DFT results

Task: estimate the HSE06 on r²SCAN+rVV10 geometries result for the 4-cation-layer free-standing (001) slab of C2/m θ-Al<sub>2</sub>O<sub>3</sub> (11.8 x 2.9 x 5.6 Å reference cell for hkl, uncovered surfaces) (remark: not checked against measurements).
Answer: energy of the crystal that it was cut from relative to the bulk α (corundum, R-3c) phase 44.9 meV per cation